Computed values

Crystal & System & Method & Remark & Result \\
\hline
c-elemental silicon & substitutional rhodium impurity (Rh$_\text{Si}$), charge -1 & r²SCAN & such values missed their lab check; one k-point can split like atoms by about 0.3 eV; the frozen core may make Si's shifts 10 to 20% too large & initial-state Si 2p core-level binding energy shift relative to pristine bulk for an atom 2.3 Å from the defect center (3rd highest value among 3 inequivalent site types at that distance) -0.93 eV; initial-state Si 2p core-level binding energy shift relative to the pristine crystal for an atom 2.3 Å from the defect center (2nd highest value among 3 inequivalent site types at that distance) -0.64 eV; mean initial-state Si 2p core-level shift (ΔBE) from the perfect lattice for 2 atoms in the shell 2.3 Å from the defect center, highest in value of the shell's 3 environments -0.19 eV; initial-state Si 2p core-level binding energy shift relative to the pristine crystal, averaged over 2 atoms at 3.6 Å from the defect center (lower value of 2 inequivalent site types at that distance) -0.33 eV; Si 2p BE(defective) − BE(pristine), initial state only, 2-atom mean for the higher-valued of 2 kinds of site at 3.6 Å from the defect centre -0.24 eV; mean initial-state Si 2p binding energy shift of 2 atoms at 3.8 Å from the defect centre, relative to the pristine crystal -0.25 eV \\
β-trisilicon tetranitride & silicon–nitrogen divacancy (v$_\text{Si}$–v$_\text{N}$), charge -3, on the N site with 3 Si at 1.73 Å & r²SCAN & such values missed their lab check; the frozen core may make Si's shifts 10 to 20% too large & mean initial-state Si 2p binding energy shift of 2 atoms at 2.1 Å from the defect centre, relative to the pristine crystal -0.96 eV; mean initial-state Si 2p binding energy shift of 2 atoms at 3.0 Å from the defect centre, relative to the pristine crystal -2.38 eV; mean initial-state Si 2p binding energy shift of 2 atoms at 3.3 Å from the defect centre, relative to the pristine crystal -2.21 eV; mean initial-state Si 2p binding energy shift of 2 atoms at 3.6 Å from the defect centre, relative to the pristine crystal -2.32 eV \\